Computed values

At the r2SCAN+rVV10 level, TlPb2LaBr8 [P2/m] shows an electrons per atom (filled shells, Tl 6s) of 2.0, a band centre from the valence band top (filled shells, Tl 6s) of -3.27 eV, an electrons per atom (filled shells, Tl 6p) of 0.8, an electrons per atom (filled shells, Pb 6s) of 2.0, a band centre from the valence band top (filled shells, Pb 6s) of -6.75 eV and an electrons per atom (filled shells, Pb 6p) of 1.3.
At the DFT (r2SCAN) level, monoclinic O8S2Sn [P2_1/c, No. 14] shows an electrons per atom (filled shells, Sn 5s) of 0.6, a band centre from the valence band top (filled shells, Sn 5s) of -8.96 eV, an electrons per atom (filled shells, Sn 5p) of 1.0, a band centre from the valence band top (filled shells, Sn 5p) of -6.72 eV, an electrons per atom (filled shells, S 3p) of 1.3 and a band centre from the valence band top (filled shells, S 3p) of -6.09 eV.
At the DFT (r2SCAN) level, hexagonal ErGaZn [P6_3/mmc, No. 194] shows an electrons per atom (filled shells, Ga 4p) of 3.0 and a band centre from the Fermi level (filled shells, Ga 4p) of -2.31 eV.
At the DFT (r2SCAN) level, rhombohedral Mg9SrY2 [R-3m, No. 166] shows an electrons per atom (filled shells, Y 4d) of 2.4 and a band centre from the Fermi level (filled shells, Y 4d) of -1.03 eV.
According to r2SCAN+rVV10, tetragonal Ga4GeSb2Te [I-42m, No. 121] has an electrons per atom (filled shells, Ga 4s) of 1.1, a band centre from the valence band top (filled shells, Ga 4s) of -6.86 eV, an electrons per atom (filled shells, Ga 4p) of 2.0, an electrons per atom (filled shells, Ge 4s) of 1.2, a band centre from the valence band top (filled shells, Ge 4s) of -8.81 eV and an electrons per atom (filled shells, Ge 4p) of 2.9.
At the DFT (r2SCAN) level, orthorhombic La3Zn11 [Immm, No. 71] shows an electrons per atom (filled shells, La 5d) of 3.1, a band centre from the Fermi level (filled shells, La 5d) of -2.11 eV, an electrons per atom (filled shells, La 4f) of 0.2, a band centre from the Fermi level (filled shells, La 4f) of -1.38 eV, an electrons per atom (filled shells, Zn 3d) of 10 and a band centre from the Fermi level (filled shells, Zn 3d) of -7.39 eV.
At the DFT (r2SCAN) level, cubic NbSi [P2_13, No. 198] shows an electrons per atom (filled shells, Nb 4d) of 4.3, a band centre from the Fermi level (filled shells, Nb 4d) of -2.29 eV, an electrons per atom (filled shells, Si 3p) of 2.7 and a band centre from the Fermi level (filled shells, Si 3p) of -2.99 eV.
According to DFT (r2SCAN), tetragonal AlAuY2 [P4/mmm, No. 123] has an electrons per atom (filled shells, Y 4d) of 2.1, a band centre from the Fermi level (filled shells, Y 4d) of -2.40 eV, an electrons per atom (filled shells, Au 5d) of 9.6, a band centre from the Fermi level (filled shells, Au 5d) of -4.96 eV, an electrons per atom (filled shells, Al 3p) of 2.4 and a band centre from the Fermi level (filled shells, Al 3p) of -2.05 eV.